compound & space group & functional & volume per atom [A^3/atom] \\
\hline
YPt2Ag & I4/mmm & DFT (PBEsol) & 18 \\